Computed values

DFT-LDA run on SnZnTi4N2 in P-6m2, #187, under biaxial strain of +0.5% in the (0001) plane finished: lattice strain Δd/d0 of the (0001) planes = -0.403 %
DFT (PBE) run on NbSiC2 in P3m1, +1.6% biaxial strain in the (0001) plane finished: lattice strain Δd/d0 of the (0001) planes = -1.008 %